Computed values

Pd$_{6}$MnTi in P4/mmm by PBEsol+DMFT -> largest persistent d-electron local moment in the paramagnet 4.145 μB, max. instantaneous d moment 4.219 μB
Sn$_{2}$TiO$_{6}$ in P4$_{2}$/mnm by r2SCAN meta-GGA -> lattice parameter along the a axis 4.704 angstrom, c-axis length 9.383 angstrom
La$_{3}$NPBi in P2$_{1}$/m by HSE06 hybrid DFT (remark: doubtful: it includes the strain energy of another functional's geometry) -> E$_{f}$ -1.46 eV/atom
ordered In$_{1.5}$Al$_{0.5}$NAs in Pm by HSE06 hybrid DFT -> DOS within ~0.4 eV of E$_{F}$ 0.062 states/eV per atom
MoZnF$_{6}$ in R$\bar{3}$ by DFT (PBEsol) -> V/N 13.6 A^3/atom
zircon-type VLaO$_{4}$, substitutional Cd impurity at the vanadium site, 1 in 6 by r2SCAN meta-GGA -> lattice parameter along the a axis 7.514 angstrom, c-axis length 6.633 angstrom, average bond length at the dopant site (4 nearest neighbors) 2.032 angstrom, relative variation of the volume per atom 2.674 %
FeMnBaAs$_{2}$ in I$\bar{4}$m2 by r²SCAN+rVV10 (remark: doubtful: it includes the strain energy of another functional's geometry) -> E$_{f}$ -0.69 eV/atom
SrAu2Ag2 in I4/mmm, (100) surface, 8.3 Å film by DFT (PBEsol) -> specific surface energy 0.93 J/m²
Na$_{2}$CsH$_{3}$ in Immm by TPSS -> orientationally averaged effective hole mass (harmonic average) 1.127 mₑ
ordered Cs$_{0.5}$Rb$_{0.5}$VN$_{2}$ in F$\bar{4}$3m by PET-OMAD-S (machine-learned potential) -> aggregate compressional wave velocity V$_{P}$ 6.033 km/s, S-wave velocity of the polycrystalline material 2.932 km/s, Debye temperature derived from elastic moduli 377.4 K
SnFe$_{2}$Ba$_{3}$O$_{9}$ in P$\bar{3}$m1 by r2SCAN meta-GGA -> V/N 12.9 A^3/atom
RhYTe in F$\bar{4}$3m by PBEsol+DMFT -> theoretical energy band gap 0.45 eV
ZnNiCe in P$\bar{6}$2m by DFT (PBEsol) -> DOS within ~0.4 eV of E$_{F}$ 2.095 states/eV per atom
RuYO$_{4}$ in P2$_{1}$/c, (001) face, 10.8 Å film by optB88-vdW -> DOS within ~0.2 eV of E$_{F}$ 0.437 states/eV per atom
In3Ga3AlSb7 in Cm, neutral In-on-Ga antisite (site 2 of 3), 42-atom cell, from the pure elements by PET-OMAD-S (machine-learned potential) -> ΔE$_{f}$ 0.06 eV
VSrSbO$_{6}$ in Cm by r2SCAN meta-GGA -> D$_{calc}$ 4.725 g/cc, average distance from each atom to its closest neighbor 1.909 angstrom, lattice parameter along the a axis 9.567 angstrom, lattice parameter b 3.840 angstrom, c-axis length 7.462 angstrom, β (conventional cell) 114.0 deg